Simulation summary

GGA-PBE gives Sc3InN4 (space group Pm-3m) (remark: doubtful) a stiffness matrix element C11 of 332.9 GPa, a VRH Poisson's ratio of 0.219 and a longitudinal sound speed in the polycrystalline material of 8.233 km s⁻¹.

PBE+D3(BJ) gives Cl$_4$MgZn (space group #10) a computed electronic band gap of 4.36 eV.

GW (G0W0@PBE) predicts that IK (space group #221) has a computed electronic band gap of 5.23 eV. Experiment gives IK (rocksalt, Fm-3m) a band gap of 6.3 eV (80 K, direct, Γ15(3/2)-Γ1 interband threshold, optical absorption).

r²SCAN predicts that Co$_2$GaLiO$_4$ (space group #12) (+2% equibiaxial strain in (001)) has an atomic volume of 9.9 Å^3/atom.